First-principles data

1. HfGa$_{2}$Al(001) slab (space group No. 119): DFT-r2SCAN surface energy 1.72 J/m2
2. Ni7PdSi8 (space group P-1), (02-1) surface, no spin: DFT-r2SCAN surface energy 1.82 J/m2
3. Ba$_{4}$HfBi$_{4}$(210) slab (space group No. 218): r2SCAN+rVV10 (remark: may be polar) surface energy 0.66 J/m2
4. GaSiCN(01$\bar{1}$1) slab (space group No. 156): DFT-r2SCAN (remark: may be polar) surface energy 3.02 J/m2
5. Sc$_{4}$HfSiO$_{4}$(AsO$_{4}$)$_{4}$(110) slab (space group No. 74): DFT-r2SCAN surface energy 0.88 J/m2
6. ScIn2F7 (space group Cm), (100) surface: DFT-r2SCAN surface energy 0.30 J/m2
7. Ge$_{3}$SiO$_{8}$(111) slab (space group No. 14): DFT-r2SCAN surface energy 1.18 J/m2
8. LiSn4Se8 (space group C2/m), (11-2) surface: DFT-r2SCAN surface energy 0.20 J/m2
9. Hf6C5O (space group C2/m), (10-1) surface: DFT-r2SCAN surface energy 1.81 J/m2
10. cubic perovskite SrTaO$_{3}$(111) slab: DFT-r2SCAN surface energy 1.43 J/m2
11. K$_{2}$Hf$_{2}$Se$_{5}$(021) slab (space group No. 36): DFT-r2SCAN surface energy 0.30 J/m2
12. Ti10O19 (space group C2/m), (110) surface: DFT-r2SCAN surface energy 0.74 J/m2
13. TiVGa$_{6}$(110) slab (space group No. 123): r2SCAN+rVV10 surface energy 1.58 J/m2
14. Mg$_{2}$Pt$_{7}$Au(113) slab (space group No. 123): DFT-r2SCAN surface energy 1.63 J/m2
15. TaW$_{2}$Mo$_{2}$(111) slab (space group No. 129): DFT-r2SCAN surface energy 3.41 J/m2
16. Y$_{4}$C$_{5}$(210) slab (space group No. 55): r2SCAN+rVV10 surface energy 1.53 J/m2